Simulation summary

formula	space group	case	theory	remark	energy relative to the unstrained cell [meV/atom]
SnSi3	P3m1	+1.6% uniaxial strain along [11-20], other dimensions held	PBE0	doubtful: it includes the strain energy of another functional's geometry	-2.662